MgSn₂Br₄Cl₂ (space group No. 12) was studied in G0W0@r²SCAN, where its calculated G0W0 band gap used for the scissor correction of the spectrum equals 4.05 eV and its bandgap calculated with G0W0 equals 4.05 eV.

LiTaMoO₆ (space group No. 14) (gap: G0W0, wavelength: 285, thickness: 500) was studied in G0W0@r²SCAN, where its calculated G0W0 band gap used for the scissor correction of the spectrum equals 3.77 eV and its bandgap calculated with G0W0 equals 3.77 eV.